Sr12Al14O33 [I-4] by PBE0 -> ΔH_f -3.13 eV atom⁻¹
ZnAlON [Pca21] by HSE06+D3 -> mean atomic volume 10.8 Å^3/atom